Simulation summary

compound  symmetry  system  functional  remark  binding energy (positive for attraction) [eV]
Ru  P6_3/mmc  H_i-N_i defect pair, 96-site cell, pair separation 4.72 Å, no common host neighbours, H with 6 and N with 6 Ru neighbours  RPBE on rescaled r2SCAN geometries  not checked against measurements  -0.022
Cu  Fm-3m  Mo_Cu–Mo_Cu defect pair, supercell of 108 sites, pair distance 4.41 Å, ideal sites 4.37 Å apart, 2 shared host neighbours  RPBE on rescaled r2SCAN geometries  the same calculation in r2SCAN missed its lab check on indium's pairs in Cu and Ag; the interaction reaches far, so further shells and periodic images may matter  0.175